First-principles data

At the ωB97X-D3(BJ) level, the transition state of the gas-phase protolysis Pt(MeCp)(CH3)F2 + HF → Pt(MeCp)F3 + CH4 (on the singlet surface) shows a r_H–C (forming bond) of 1.29 angstrom and a MBO of the forming H–C bond of 0.51.